r2SCAN+rVV10 gives AlBNSb in P3m1, trigonal an E_f of -0.12 eV/atom.